Calculated properties

## hydroxylated m-HfO₂(-111) with terminal and bridging OH coverages of 2.3 and 2.3 nm⁻², surface Hf atom (bonded to 6 O, and to O of the adsorbate; 1.8 Å below the adsorbate-free surface's top heavy atom) beside intact adsorbed EtOH, coverage 0.76 × 10¹⁴ cm⁻²
r2SCAN ΔSCF on r2SCAN+rVV10 geometries results
remark: its lab check passed, but had no case like this; its calibration, in a metal, may not carry over; less sure for a transition metal in a compound
Hf 4f7/2 BE (vs. E_vac of the adsorbate-free surface, one-point calibration to experiment): 21.49 eV

## α-cristobalite SiO₂(101) slab with single (Q3) silanols at a coverage of 4.9 nm⁻², Hf atom (in Cl2H3HfN2; bonded to 2 N and 2 Cl, and to 2 O of the surface) of the adsorbed product of the step O-HfCl3* + N2H4 → O-HfCl2(NHNH2)* + HCl (earlier: HfCl4 binds at O-H and loses Cl as HCl), coverage 0.61 × 10¹⁴ cm⁻²
HSE06 ΔSCF on r2SCAN+rVV10 geometries results
remark: its lab check passed, but had no case like this; its calibration, in a metal, may not carry over; the product may have lower forms; less sure for a transition metal in a compound
Hf 4f7/2 BE (vs. E_vac of the adsorbate-free surface, one-point calibration to experiment): 22.64 eV

## β-Si₃N₄(0001) surface with 6.0 NH₂ and 6.0 NH groups per nm², Hf atom (in C3H9HfO3; bonded to 3 O, and to 4 N of the surface) of the adsorbed product of the step N-H* + Hf(OMe)4 → N-Hf(OMe)3* + MeOH, coverage 0.67 × 10¹⁴ cm⁻²
PBEsol ΔSCF on r2SCAN+rVV10 geometries results
remark: its lab check passed, but had no case like this; its calibration, in a metal, may not carry over; the product may have lower forms; less sure for a transition metal in a compound
Hf 4f7/2 BE (vs. E_vac of the adsorbate-free surface, one-point calibration to experiment): 19.16 eV

## (2×1)-reconstructed Si(100) surface with one Si–OH and one Si–H per dimer, all Si–OH on the same side of the row, Hf atom (bonded to 4 O, and to O of the surface) of intact adsorbed Hf(OMe)4, coverage 0.85 × 10¹⁴ cm⁻²
r2SCAN ΔSCF on r2SCAN+rVV10 geometries results
remark: its lab check passed, but had no case like this; its calibration, in a metal, may not carry over; less sure for a transition metal in a compound
Hf 4f7/2 BE (vs. E_vac of the adsorbate-free surface, one-point calibration to experiment): 20.98 eV

## hydroxylated (-111) face of monoclinic-phase ZrO₂ bearing 4.5 bridging OH groups per square nanometer, Hf atom (in C6H18HfN3; bonded to 3 N, and to 2 O of the surface) of the adsorbed product of the step O-H* + Hf(NMe2)4 → O-Hf(NMe2)3* + HNMe2, coverage 0.75 × 10¹⁴ cm⁻²
PBEsol ΔSCF on r2SCAN+rVV10 geometries results
remark: its lab check passed, but had no case like this; its calibration, in a metal, may not carry over; the product may have lower forms; less sure for a transition metal in a compound
Hf 4f7/2 BE (vs. E_vac of the adsorbate-free surface, one-point calibration to experiment): 19.83 eV

## adsorbate-free W(110), Hf atom (in C6H18HfN3; bonded to 3 N, and to 2 W of the surface) of the adsorbed product of the step Hf(NMe2)4 → Hf(NMe2)3* + NMe2*, coverage 0.88 × 10¹⁴ cm⁻²
RPBE ΔSCF on r2SCAN+rVV10 geometries results
remark: its lab check passed, but had no case like this; its calibration, in a metal, may not carry over; the product may have lower forms; less sure for a transition metal in a compound
Fermi-referenced Hf 4f7/2 XPS binding energy calibrated to a single measured peak: 14.79 eV

## adsorbate-free Co(0001), Hf atom (in Cl3Hf; bonded to 3 Cl, and to 2 Co of the surface) of the adsorbed product of the step HfCl4 → HfCl3* + Cl*, coverage 1.19 × 10¹⁴ cm⁻²
RPBE ΔSCF on r2SCAN+rVV10 geometries results
remark: its lab check passed, but had no case like this; its calibration, in a metal, may not carry over; the product may have lower forms; less sure for a transition metal in a compound
Fermi-referenced Hf 4f7/2 XPS binding energy calibrated to a single measured peak: 15.63 eV

## p(2×2) asymmetric-dimer reconstruction of clean Ge(100), Hf atom (in C6H18HfN3; bonded to 3 N, and to 2 Ge of the surface) of the adsorbed product of the step Hf(NMe2)4 → Hf(NMe2)3* + NMe2*, coverage 0.78 × 10¹⁴ cm⁻²
PBEsol ΔSCF on r2SCAN+rVV10 geometries results
remark: its lab check passed, but had no case like this; its calibration, in a metal, may not carry over; the product may have lower forms; less sure, as electrons probably drifted into a level that the hole pulls down; less sure for a transition metal in a compound
Hf 4f7/2 BE (vs. E_vac of the adsorbate-free surface, one-point calibration to experiment): 20.37 eV